Simulation summary

We ran r²SCAN on FeCoMg₂LiS₅ (No. 1) and found that its formation energy is -1.10 eV/atom.
When Cd₁₂Na₂Se₂S₁₃ (No. 1) is calculated with r2SCAN+rVV10, the formation energy is -0.76 eV/atom.
When Al₃Pt₂Si (No. 224) is calculated with r²SCAN, the formation energy is -0.89 eV/atom.
When Sn₂Al₂O₅ (No. 2) is calculated with r2SCAN+rVV10, the formation energy is -2.44 eV/atom.
We ran r2SCAN+rVV10 on Zn₂TeS (No. 122) and found that its formation energy is -0.72 eV/atom.
We ran r2SCAN+rVV10 on Hg₂PoTe (No. 55) and found that its formation energy is -0.09 eV/atom.
When IrNi₂Fe₂ (No. 139) is calculated with r²SCAN, the formation energy is -0.10 eV/atom.
When MoLa₃S₆ (No. 58) is calculated with HSE06+D3, the formation energy is -2.08 eV/atom.
We ran r²SCAN on SnSr₃OS₄ (No. 29) (without spin polarization) and found that its formation energy is -2.00 eV/atom.
We ran r2SCAN+rVV10 on BiSb₂Se₅ (No. 12) and found that its formation energy is -0.24 eV/atom.
When Fe₉Ge (No. 5) is calculated with r²SCAN, the formation energy is 0.05 eV/atom.
When In2RuO6 (P21212) is calculated with r²SCAN, the formation energy is -1.36 eV/atom.